{"compound": "amorphous HfO₂ with 6.7×10¹⁴ OH/cm²", "system": "reaction HfCl4 → HfCl3* + Cl* at a full inhibitor layer of HCOOH (bound by HCOOH + OH* → CHO2* + H2O; 6.7 per nm²), A = 1.19 nm², P = 10 Pa", "method": "transition-state theory on r2SCAN+rVV10", "remark": "not checked against measurements; from a constrained structure, not a true saddle; one patch of a glass that a learned potential made; other bonds change too; the product can fall back, so it assumes a further step that takes 1 s; with estimated vibrations", "common logarithm of the net per-site reaction rate in s⁻¹ at 150 °C, competition from other reactions ignored": -15.0, "common logarithm of the net per-site reaction rate in s⁻¹ at 250 °C, competition from other reactions ignored": -14.6, "common logarithm of the net per-site reaction rate in s⁻¹ at 350 °C, competition from other reactions ignored": -14.4}